First-principles data

PET-MAD-S 1.6+D3(BJ) (machine-learned potential) gives tsumoite (BiTe) ((0001) in-plane biaxial strain of +1.6%) an energy relative to the unstrained cell of 2.557 meV/atom and a mean in-plane stress, positive in tension of 0.703 GPa.
PET-OMAD-S (machine-learned potential) gives In2BSb3 (P-3m1) ((11-20) in-plane biaxial strain of -2%) an energy relative to the unstrained cell of 4.218 meV/atom and a mean in-plane stress, positive in tension of -1.379 GPa.
DFT (PBE) gives IrCo3Si4 (R3) (-3% biaxial strain in the (0001) plane) an energy relative to the unstrained cell of 26.68 meV/atom and a mean in-plane stress, positive in tension of -12.46 GPa.
DFT (PBE) predicts that ordered Mg0.5Cd0.5SnO3 (R3) ((0001) in-plane biaxial strain of +2%) (remark: doubtful) has an energy relative to the unstrained cell of 9.262 meV/atom.